According to PBEsol + non-self-consistent spin-orbit coupling on rescaled r2SCAN geometries, Os in P63/mmc (remark: not checked against measurements) has a bulk ballistic conductance per unit area along [11$\bar{2}$0] at room temperature of 1.13 ×10¹⁵ S/m².